Computed values

the gas-phase reaction Mo(NtBu)2(Me-amd)2 → Mo(NtBu)2(Me-amd) + Me-amd, Me-amd: N,N'-dimethylacetamidinato by ωB97M-V//PBE0-D3(BJ) (remark: not checked against measurements) => bond dissociation enthalpy at 298 K 276.1 kJ mol⁻¹, reaction Gibbs free energy at 298 K and 1 bar 211 kJ mol⁻¹, reaction Gibbs free energy at 500 K and 1 bar 164 kJ mol⁻¹, reaction Gibbs free energy at 700 K and 1 bar 117 kJ mol⁻¹
amorphous Ga-Zn oxide (Ga:Zn = 1:2), Zn atom (neighbours O at 1.95, 2.04, 2.06 and 2.08 Å; nearest metal Zn at 2.92 Å; 4.07 Å from the defect) at an O vacancy holding one H (charge 0; as H on metal; the missing O was bonded to 4 Zn; nearest metals Zn at 1.7 Å, Zn at 2.0 Å, Zn at 2.3 Å, Zn at 2.7 Å and Zn at 3.2 Å) by LAK on r2SCAN geometries (remark: a learned potential made the glass; it may ionize in a larger cell; this form is never the stable one in HSE06) => s-channel spin population in the atom's projector augmented-wave sphere 0.000 electrons, p spin population ρp inside the atom's PAW sphere 0.002 electrons, d-orbital spin population in the atom's PAW sphere 0.011 electrons
non-crystalline HfO2 with 6.7 surface OH groups per square nanometer, reaction C6H13S* + H2O → HexSH + OH* at a full inhibitor layer of hexanethiol (bound by HexSH + OH* → C6H13S* + H2O; 4.2 per nm²), 1.19 nm² supercell, gas pressure 10 Pa by transition-state theory on HSE06-D3(BJ)//r2SCAN+rVV10 (remark: r2SCAN+rVV10 missed its lab check on layers' densities and losses; one patch of a glass that a learned potential made) => Arrhenius activation energy for reaction from the adsorbed state (250 °C) 0.96 eV, log10 of the rate constant from the adsorbed state in s⁻¹ at 250 °C 3.8, log10 of the reverse rate constant in s⁻¹ at 250 °C 13.0, log10 of the reactive sticking probability at 250 °C -7.3
outward diffusion of H at the Al/Sc-terminated Al3Sc(111) surface, the most weakly bound atom of an adsorbed layer of 10.3 H atoms/nm² (9 per cell), with the others left on the surface, from its most stable site up to 2.15 Å deep to that on the surface by rev-vdW-DF2 (remark: not checked against measurements; the saddle leads to a state with another adatom moved) => energy barrier for the entire pathway, neglecting zero-point vibrational energy 0.46 eV, change in the energy barrier on including zero-point energy -0.06 eV, preexponential factor A at 300 °C 1.1e+13 s⁻¹
clean Rh(111), C atom (in CH3AlCl; bonded to 3 H and Al) of reacted AlMe2Cl (split into CH3AlCl (on Rh) and CH3 (on Rh)), 1.01 nm⁻² coverage by PBEsol ΔSCF on r2SCAN+rVV10 geometries (remark: not checked against measurements; other products may be lower) => C 1s core-level shift with respect to C bound to 3 H and Al in gaseous dimethylaluminum chloride, after addition of the adsorbate-free surface work function -1.57 eV
gaseous tris(dimethylamino)arsine (As(NMe2)3), As atom (bonded to 3 N), one molecule in free space by HSE06 ΔSCF on r2SCAN+rVV10 geometries (remark: its lab check passed, but lacked some of these elements; its calibration, in a metal, may not carry over) => As 3d5/2 ionization potential (IP, relative to vacuum, aligned to one experimental line) 48.22 eV
gaseous Nb(NtBu)Cl2, name: (tert-butylimido)dichloroniobium by r2SCAN-D4//ωB97X-D3(BJ) (remark: not checked against measurements; a ground state's spin is unsure) => electron affinity (adiabatic) 1.57 eV, VDE (anion) 1.82 eV
gaseous FeH(CO), name: carbonylhydridoiron by PBE0-D3(BJ)//ωB97X-D3(BJ) (remark: not checked against measurements) => IE_v 8.54 eV, adiabatic ionization energy 7.89 eV, VEA 0.62 eV, electron affinity (adiabatic) 0.80 eV, VDE (anion) 0.94 eV
cod adlayer on Ir(211), 1.09 nm² cell, cod: 1,5-cyclooctadiene by rev-vdW-DF2 (remark: not checked against measurements; a forced packing, past saturation) => average binding energy per adsorbate at 3.7 per nm², with negative meaning bound -1.55 eV
reaction HF + Si(OH)2(SiH3)2 → SiF(OH)2(SiH3) + SiH4 in aqueous solution, un-ionized molecules at 1 M in pure water, without explicit solvation by LC-ωPBE-D3(BJ)/SMD//B3LYP-D4 (remark: checked against only a few measurements; the continuum hydrates HF too weakly) => ΔG at 25 °C -147.7 kJ mol⁻¹
reaction Mo((CH3)3CN)(NH3)* → Mo((CH3)3CNH)(NH2)* on Mo/N-terminated β-Mo2N(001) by harmonic transition-state theory on optB88-vdW//rev-vdW-DF2 (remark: the same calculation in rev-vdW-DF2 missed its lab check on barriers; the program warned about an electronic state) => log10 of the reverse rate constant in s⁻¹ at 300 °C -5.4
reactant complex of the gas-phase protolysis MoOCl4 + (CH3)2NNH2 → MoO(CH3N(CH3)NH)Cl3 + HCl, multiplicity: singlet by ωB97X-D3(BJ) => Mo-Cl bond length (bond that breaks during the reaction) 2.45 angstrom, Mo-Cl MBO (bond broken on reaction) 0.82, H-N bond length (bond that breaks during the reaction) 1.02 angstrom, H-N MBO (bond broken on reaction) 0.90, r_Mo–N (bond formed during the reaction) 2.16 angstrom, MBO of the Mo–N bond that forms in the reaction 1.06
molecular N2 interstitial defect in a-InGaZnO4 cooled at a rate of 3 K ps⁻¹, charge: 0, species: N2 molecule, metal–N bonds: none by r2SCAN meta-GGA (remark: a learned potential made the glass) => N–N bond length 1.097 angstrom, highest harmonic vibrational frequency of the defect atoms (host fixed) 2350 1/cm, mean Bader atomic charge QB of the specified N atoms -0.05 e
[TiCl(OH)(H2O)4]²⁺(aq), singlet octahedral complex by B3LYP-D4/C-PCM with no outer waters => Ti–Cl bond length 2.256 angstrom, Ti–OOH distance 1.723 angstrom, r_min(Ti–O_water) 2.031 angstrom, longest Ti–OH2 bond length 2.127 angstrom
L21 Pd2ScAl by HSE06 hybrid DFT (remark: not checked against measurements; the lattice has imaginary phonons at 295 K in one or more functionals) => AFS (sum of spin-up and spin-down) 32.1 Å⁻², Fermi velocity averaged over the Fermi surface 8.31 ×10⁵ m/s, electronic density of states at the Fermi energy, N(EF) 0.393 states/(eV atom)
reaction HfO(OH)(g) → HfO(g) + OH(g) by PBE0-D3(BJ)//ωB97X-D3(BJ) (remark: not checked against measurements) => D_0 4.79 eV